Mo4S3Se5 (P3m1) was studied in PBE0@PBE, where its theoretical smallest direct gap equals 2.392 eV.
SrAl6HfO12 (C2) (-0.75% biaxial strain in the (001) plane) was studied in HSE06@PBE, where its theoretical smallest direct gap equals 5.284 eV.
cubic ZrPbO₃ was studied in HSEsol, where its theoretical smallest direct gap equals 3.370 eV.
Within HSE06@PBE, Zn₂HgCdS₄ (Cm, No. 8) (-2% biaxial strain in the (100) plane) is found to have a theoretical smallest direct gap of 1.838 eV.